Calculated properties

Hg2InAlCl4 (space group Cm) / r2SCAN+rVV10 / formation energy: -1.1 eV/atom
Y₄Rh₃Ag (space group P4/mmm) / r2SCAN meta-GGA / colour CIELAB (L*): 73 / colour CIELAB (a*): 8 / colour CIELAB (b*): 13 / colour CIELAB (C*): 15